When Sb2 Sc3 Te1 in P3̄m1 is calculated with HSE, the density of states within about 0.4 eV of the Fermi energy is 0.327 states/eV per atom.
When B4 Nb1 Ta1 in P6/mmm (superlattice with a 2 + 2 repeat) is calculated with HSE, the atomic volume is 9.1 Å³/atom.
When Rb6 Se5 Te1 in P31m is calculated with PET-OMat-S+D3(BJ) (machine-learned potential), the E_form is -0.92 eV/atom.
We ran r²SCAN on Co1 Nb1 Si1 in Pnma and found that its ρ is 7.559 g cm⁻³, its average nearest-neighbor distance ⟨d_NN⟩ is 2.388 Å, its length of lattice vector a is 6.213 Å, its lattice constant b is 3.637 Å, its c-axis lattice parameter is 6.996 Å and its mean separation ⟨d⟩ between silicon and its 9 closest neighbors is 2.485 Å.
When Mn2VSi in F-43m is calculated with DFT-LDA, the total magnetic moment per atom is 0.25 Bohr magnetons per atom.
When CaCoSn in P4/nmm is calculated with v2-sregTM, the total magnetic moment per atom is 0.24 Bohr magnetons per atom.
When Hf1 Ir2 Ti1 in Pmma (superlattice with a 4 + 4 repeat) is calculated with r²SCAN, the atomic volume is 16.1 Å³/atom.
When Co4 Ni1 Pd1 Zr4 in Pmmn (superlattice with a 2 + 2 repeat) is calculated with r²SCAN, the E_form is -0.26 eV/atom.
When Ni3C in R-3c is calculated with r²SCAN (remark: doubtful: the average over energy may be far from the value at the Fermi level itself, and can even change the other way), the density of states within about 0.4 eV of the Fermi energy is 0.583 states/eV per atom.
When Co6 Ge1 Nb4 Si1 in P3̄m1 (superlattice with a 1 + 1 repeat) is calculated with r²SCAN, the density of states within about 0.4 eV of the Fermi energy is 1.063 states/eV per atom.
When Cu1 Ga1 Hf1 in P6₃/mmc is calculated with r2SCAN+SOC, the E_form is -0.42 eV/atom.
We ran rVV10 on B3 Co1 Hf1 in Cmcm and found that its computed band gap E_g is 0.00 eV.
When Ag1 Rh1 W2 in P4/mmm is calculated with r²SCAN, the density of states within about 0.4 eV of the Fermi energy is 0.796 states/eV per atom.
We ran PET-OMat-S (machine-learned potential) on Ag1 Ba2 Cu1 Sb2 in P6̄m2 (superlattice with a 1 + 1 repeat) and found that its bulk modulus B is 41 GPa.
We ran RPA@r2SCAN on CaMgSbH in P-6m2 and found that its E_form is -0.64 eV/atom.
We ran HSE on Al1 Ga1 S2 Te1 in Imm2 (superlattice with a 1 + 1 repeat) and found that its E_form is -0.84 eV/atom.